First-principles data

a Si vacancy near the interface of SiO2 on relaxed Si0.5Ge0.5(001), 4.9 Å into the Si0.5Ge0.5 from interface 2, at a site bonded to 2 Ge + 2 Si
functional: TASK
remark: one site in one model; one charge is only metastable; not converged with the cell's size; the same calculation in HSE06 missed its lab check
transition level above valence band of Si0.5Ge0.5 (+1/0): -0.46 eV